According to HSE06 on r2SCAN geometries, a Zn atom (bonded to 5 O; 2.96 Å from the defect) at interstitial H (charge +1; as a hydroxyl; nearest metals Zn at 2.3 Å, In at 2.5 Å, In at 2.6 Å, Ga at 2.8 Å and Zn at 3.0 Å) in amorphous InGaZnO<sub>4</sub> (a-InGaZnO<sub>4</sub>) (remark: such values missed their lab check; a learned potential made the glass) has a ⁶⁷Zn quadrupolar coupling constant C_Q of -23.8 MHz.